Calculated properties

Compound & Space group & System & Method & Remark & NH$_3$ adsorption energy at a metal or metalloid cation site [eV] \\
\hline
orthorhombic VY$_3$O$_6$ & Cmc2$_1$ & (1 1 0) facet, on: cation & r²SCAN+U & - & -1.00 \\
orthorhombic GeVO$_4$ & Cmmm & (1 0 0) facet & r²SCAN+U & - & -1.24 \\
orthorhombic AlInCdO$_4$ & Imma & (1 1 0) facet & r2SCAN & - & -0.95 \\
monoclinic NiMgSi$_2$O$_6$ & C2/c & (1 1 0) facet & r²SCAN+U & - & -1.23 \\
NiCaSi$_2$O$_6$ clinopyroxene & - & (1 1 0) facet & r²SCAN+U & with the NH3 split & -1.30 \\
tetragonal MoNiSr$_2$O$_6$ & - & (0 0 1) facet, on: cation & r2SCAN & - & -1.15 \\
TaBO4 & I41/amd & (100) surface, on: cation & r2SCAN & - & -1.43 \\
monoclinic W$_2$Mn$_3$Ni$_3$Li$_4$O$_{16}$ & Cm & (0 1 0) facet & r²SCAN+U & - & -1.18 \\
Ba3Ga4O9 & P-1 & (100) surface & r2SCAN & - & -0.92 \\
orthorhombic MgCaGeO$_4$ & Pnma & (1 0 0) facet & r2SCAN & - & -1.04 \\
V3O5 & P2/c & (001) surface & r²SCAN+U & - & -1.36 \\
rhombohedral Fe$_4$CoZnO$_8$ & R3m & (11$\bar{2}$0) facet, on: cation & r²SCAN+U & - & -1.53 \\
rhombohedral Ni$_4$MgO$_8$ & R$\bar{3}$m & (0001) facet & r²SCAN+U & - & -1.76 \\
HfV2O6 & P42/mnm & (110) surface, on: cation & r²SCAN+U & - & -1.29 \\
brownmillerite-type In$_2$Sr$_2$O$_5$ & - & (0 1 0) facet & r2SCAN & with the NH3 split & -1.69 \\
tetragonal TiZr$_3$Ba$_4$O$_{12}$ & I4mm & (1 0 0) facet & r2SCAN & - & -1.05 \\
cubic Mn$_2$Sm$_2$O$_7$ & Fd$\bar{3}$m & (2 1 1) facet & r2SCAN & - & -1.61 \\
tetragonal VTaO$_4$ & I4$_1$md & (1 0 0) facet & r²SCAN+U & - & -1.49 \\
pyrochlore Mn$_2$Gd$_2$O$_7$ & - & (2 1 1) facet & r2SCAN & - & -1.18 \\
triclinic FeLaCaSbO$_6$ & P1 & (1 1 $\bar{2}$) facet & r²SCAN+U & with the NH3 split & -1.80 \\
ZrTiO4 & P21212 & (111) surface, on: cation & r2SCAN & - & -1.48 \\
CaMnZr2O6 & R3 & (01-12) surface & r²SCAN+U & - & -1.27 \\
Bi2Fe4O9 & Pbam & (100) surface & r²SCAN+U & - & -0.74 \\
orthorhombic V$_6$BaO$_{11}$ & Cmcm & (1 1 0) facet & r²SCAN+U & - & -1.37 \\